According to PBEsol ΔSCF on r²SCAN+rVV10 geometries, an N atom (in C6H18N3Sn; bonded to 2 C and Sn) of reacted Sn(NMe2)4 (split into C6H18N3Sn (on Si) and C2H6N (on Si)) on clean Si(100)-p(2×2) with buckled dimers (coverage 0.85 per nm²) (remark: not checked against measurements; other products may be lower) has a ΔBE(N 1s) relative to N bound to 2 C and Sn in TDMASn vapor of -0.32 eV.
At the PBEsol ΔSCF on r²SCAN geometries level, Ti on Si's site next to a vacancy of N in β-Si3N4 (P63/m) (charge -1, on the N site with 3 Si at 1.73 Å, atom: N with 2 Si at 1.69 to 1.70 Å and 1 Ti at 1.96 Å, 2.0 Å from the defect) (remark: such values missed their lab check) shows a N 1s XPS chemical shift vs. the equivalent site in the defect-free crystal of -1.41 eV and a N 1s BE shift referenced to the mean over N sites in the pristine host of -1.31 eV.
At the r²SCAN ΔSCF on r²SCAN+rVV10 geometries level, an N atom (in C5H15N2Si; bonded to 2 C and Si; accepting an H bond from O) of the adsorbed product of the step O-H* + SiMe2(NMe2)2 → O-SiMe(NMe2)2* + CH4 on amorphous SiO2 surface with OH at an areal density of 4.1 nm⁻² (coverage 0.69 per nm²) (remark: not checked against measurements; one small patch, and a learned potential made the glass; the surface is metastable, as it has a lower form; the product may have lower forms) shows a N 1s CLS (ref.: N bonded to 2 C and 1 Si in BDMADMS gas) of 0.76 eV, an initial-state shift ΔE_init(N 1s) relative to N bonded to 2 C and Si in a free SiMe2(NMe2)2 molecule of 1.46 eV and a final-state term of the N 1s CLS vs N bonded to 2 C and Si in SiMe2(NMe2)2(g) of -0.70 eV.
According to PBEsol ΔSCF on r²SCAN+rVV10 geometries, an N atom (bonded to N) of intact adsorbed N2O on amorphous Al2O3 with 7.2 F atoms/nm² (coverage 0.90 per nm²) (remark: not checked against measurements; one small patch, and a learned potential made the glass; the surface is metastable, as it has a lower form; less sure, as electrons probably drifted into a level that the hole pulls down) has a N 1s core-level shift with respect to N bound to another N in gaseous N2O of 0.70 eV.
According to PBEsol ΔSCF on r²SCAN geometries, the N_O–Al_Hf complex in monoclinic hafnia (P2_1/c) (charge +2, on the O site with 3 Hf at 2.04 to 2.14 Å, atom: N with 2 O at 1.43 to 1.47 Å, 1 Al at 1.89 Å and 1 Hf at 2.43 Å, part of the defect) (remark: such values missed their lab check) has a N 1s core-level binding energy shift relative to substitutional N on the O site in charge state -1 of 5.80 eV.
According to HSE06 ΔSCF, an N atom (bonded to 3 Si at 1.71 to 1.84 Å; 2.4 Å from the defect's centre; 3.0 Å into the amorphous Si3N4 from the interface) at interstitial H (charge -1; 1.1 Å into the amorphous Si3N4 from the interface) in a stack of Si(001)–Si3N4 interface (remark: atoms' shifts narrowly missed their lab check; one small model of the interface) has a N 1s core-level shift (CLS) referenced to the same atom in the defect-free cell of -1.25 eV.
At the HSE06 ΔSCF level, an N atom (bonded to 3 Si at 1.72 to 1.75 Å; 3.2 Å from the defect's centre; 3.3 Å into the amorphous Si3N4 from the interface at the Ga face (0001) of GaN) at an N vacancy (charge +1; 3.7 Å into the amorphous Si3N4 from the interface at the Ga face (0001) of GaN) in a stack of Si3N4 on the polar faces of GaN (remark: atoms' shifts narrowly missed their lab check; one small model of the interface; includes a wider rearrangement of the stack) shows a N 1s core-level shift (CLS) referenced to the same atom in the defect-free cell of -0.03 eV.
According to HSE06 ΔSCF on r²SCAN geometries, F on O's site next to N on O's site in Si2N2O (Cmc21) (charge 0, atom: N with 2 Si at 1.62 Å, part of the defect) (remark: such values missed their lab check) has a N 1s core-level binding energy shift from the defect-free crystal of -2.75 eV.
According to HSE06 ΔSCF on r²SCAN geometries, the N_i–B_Al complex in wurtzite aluminum nitride (P6_3mc) (charge -1, atom: N with 1 B at 1.47 Å, 1 N at 1.49 Å and 3 Al at 1.97 to 2.16 Å, part of the defect) (remark: such values missed their lab check) has a N 1s core-level binding energy shift from the defect-free crystal of -0.20 eV.
At the RPBE ΔSCF on r²SCAN+rVV10 geometries level, an N atom (in C2CoNO3; bonded to O and Co, and to Ru of the surface) of reacted Co(CO)3(NO) (split into C2CoNO3 (on Al and Ru) and CO (on Ru)) on bare (110) face of RuAl (coverage 1.00 per nm²) (remark: not checked against measurements; other products may be lower) shows a N 1s CLS with the bare substrate's work function added, vs. gaseous Co(CO)3(NO) (N site bonded to O and Co) of -3.71 eV.
According to HSE06 ΔSCF on r²SCAN+rVV10 geometries, an N atom (bonded to 2 C and Si, and to Mg of the surface) of intact adsorbed SiMe3(NMe2) on bare MgO(100) (coverage 0.71 per nm²) (remark: not checked against measurements) has a ΔEB(N 1s) relative to N bound to one Si and 2 C in gaseous (CH3)3SiN(CH3)2 of -0.01 eV.
At the r²SCAN ΔSCF on r²SCAN+rVV10 geometries level, an N atom (bonded to 2 C and Ti, and to Ir of the surface; one of 3 alike) of intact adsorbed Ti(NMe2)4 on clean Ir(111) (coverage 0.98 per nm²) (remark: not checked against measurements) shows a N 1s BE shift vs. N bonded to 2 C and Ti in Ti(NMe2)4(g) (adsorbate-free surface WF added) of 1.40 eV, an initial-state part of the N 1s shift (relative to N bonded to 2 C and Ti in gaseous Ti(NMe2)4, after adding the adsorbate-free surface's work function) of 3.70 eV and a final-state (screening) part of the N 1s shift (relative to N bonded to 2 C and Ti in gaseous Ti(NMe2)4, after adding the adsorbate-free surface's work function) of -2.30 eV.